## Sn4GeC3 in P-43m
PET-OMAD-S (machine-learned potential) results
volume: 19 Å³/atom